Simulation summary

Crystal  System  Method  Remark  Result
α-cristobalite SiO2 (101) with silanol number α_OH = 4.9 nm⁻² (single silanols)  F atom (in C2F4; bonded to C; one of 4 alike) of reacted C2F4 (turned into C2HF4O (with OH from the slab, on Si)), coverage = 0.61/nm2  PBEsol ΔSCF on r2SCAN+rVV10 geometries  not checked against measurements; other products may be lower  core-level F 1s binding-energy shift (relative to F bonded to C in gaseous C2F4) -2.22 eV
a-Al2O3 (7.2 OH/nm²)  F atom (bonded to 2 Al of the surface) of reacted XeF2 (split into Xe (with no bond to the surface) and 2 × F (on Al)), coverage = 0.90/nm2  PBEsol ΔSCF on r2SCAN+rVV10 geometries  not checked against measurements; one small patch, and a learned potential made the glass; the surface is metastable, as it has a lower form; other products may be lower  core-level F 1s binding-energy shift (relative to F bonded to Xe in gaseous XeF2) -1.48 eV
hydroxylated monoclinic HfO2(-111), with 2.3 terminal OH and 2.3 bridging OH per nm²  F atom (bonded to Hf of the surface; accepting an H bond from O) of reacted HF (split into F (on Hf) and H (on O)), coverage 0.76 per nm²  HSE06 ΔSCF on r2SCAN+rVV10 geometries  not checked against measurements; other products may be lower  core-level F 1s binding-energy shift (relative to F bonded to H in gaseous HF) -4.92 eV
pristine surface of amorphous InGaZnO4  F atom (bonded to Si, and to In of the surface) of intact adsorbed SiF4, coverage = 0.86/nm2  HSE06 ΔSCF on r2SCAN+rVV10 geometries  not checked against measurements; one small patch, and a learned potential made the glass  core-level F 1s binding-energy shift (relative to F bonded to Si in gaseous SiF4) -3.15 eV
unpassivated silicon (100) in the p(2×2) tilted-dimer structure  F atom (in C2F3O2; bonded to C; one of 3 alike) of reacted CF3COOH (split into C2F3O2 (on Si) and H (on Si)), coverage = 0.85/nm2  r2SCAN ΔSCF on r2SCAN+rVV10 geometries  not checked against measurements; other products may be lower  core-level F 1s binding-energy shift (relative to F bonded to C in gaseous CF3COOH) -2.06 eV; initial-state part of the F 1s shift (relative to F bonded to C in gaseous CF3COOH) -0.49 eV; final-state (screening) part of the F 1s shift (relative to F bonded to C in gaseous CF3COOH) -1.57 eV
clean RuAl(110) surface  F atom (in F5Mo; bonded to Mo, and to Ru of the surface) of reacted MoF6 (split into F5Mo (on Al and Ru) and F (on Al and Ru)), coverage = 1.00/nm2  RPBE ΔSCF on r2SCAN+rVV10 geometries  not checked against measurements; other products may be lower  core-level F 1s binding-energy shift (relative to F bonded to Mo in gaseous MoF6, after adding the adsorbate-free surface's work function) -4.02 eV
TiN(111), with a full layer of O in the places of the next N, and H on one O in three  F atom (bonded to Hf) of intact adsorbed HfF4, coverage 1.08 per nm²  RPBE ΔSCF on r2SCAN+rVV10 geometries  not checked against measurements; an idealized termination; the hole is probably overscreened in this small cell; a charge-transfer final state, so the main line may lie higher  core-level F 1s binding-energy shift (relative to F bonded to Hf in gaseous HfF4, after adding the adsorbate-free surface's work function) -3.80 eV
amorphous Si3N4 (NH2: 4.3 nm⁻², NH: 4.3 nm⁻²)  F atom (in F5Mo; bonded to Mo; F-Mo 1.92 Å) of reacted MoF6 (split into F5Mo (on N) and F (on Si)), coverage = 0.86/nm2  HSE06 ΔSCF on r2SCAN+rVV10 geometries  not checked against measurements; one small patch, and a learned potential made the glass; the surface is metastable, as it has a lower form; other products may be lower; less sure, as electrons probably drifted into a level that the hole pulls down  core-level F 1s binding-energy shift (relative to F bonded to Mo in gaseous MoF6) -5.80 eV
clean Ru(0001)  F atom (in F5Mo; bonded to Mo) of the adsorbed product of the step MoF6 → MoF5* + F*, coverage = 0.99/nm2  r2SCAN ΔSCF on r2SCAN+rVV10 geometries  not checked against measurements; the product may have lower forms  core-level F 1s binding-energy shift (relative to F bonded to Mo in gaseous MoF6, after adding the adsorbate-free surface's work function) -4.23 eV; initial-state part of the F 1s shift (relative to F bonded to Mo in gaseous MoF6, after adding the adsorbate-free surface's work function) -1.67 eV; final-state (screening) part of the F 1s shift (relative to F bonded to Mo in gaseous MoF6, after adding the adsorbate-free surface's work function) -2.56 eV
Ir(111), with a quarter layer of O in fcc hollows (2×2)  F atom (in F2S; bonded to S; one of 2 alike) of reacted SF4 (split into F2OS (with O from the slab, on Ir) and 2 × F (on Ir)), coverage 0.98 per nm²  r2SCAN ΔSCF on r2SCAN+rVV10 geometries  not checked against measurements; other products may be lower  core-level F 1s binding-energy shift (relative to F bonded to S in gaseous SF4, the mean over its unlike such atoms, after adding the adsorbate-free surface's work function) -2.34 eV; initial-state part of the F 1s shift (relative to F bonded to S in gaseous SF4, the mean over its unlike such atoms, after adding the adsorbate-free surface's work function) 0.47 eV; final-state (screening) part of the F 1s shift (relative to F bonded to S in gaseous SF4, the mean over its unlike such atoms, after adding the adsorbate-free surface's work function) -2.81 eV
clean (001) face of TiSi2 in the C54 structure  F atom (bonded to W; F-W 1.95 Å; one of 2 alike) of intact adsorbed WF6, coverage = 0.64/nm2  r2SCAN ΔSCF on r2SCAN+rVV10 geometries  not checked against measurements; the thin slab distorts; the surface is metastable, as it has a lower form; at best metastable, as a reacted form is lower  core-level F 1s binding-energy shift (relative to F bonded to W in gaseous WF6, after adding the adsorbate-free surface's work function) -6.22 eV; initial-state part of the F 1s shift (relative to F bonded to W in gaseous WF6, after adding the adsorbate-free surface's work function) -3.59 eV; final-state (screening) part of the F 1s shift (relative to F bonded to W in gaseous WF6, after adding the adsorbate-free surface's work function) -2.63 eV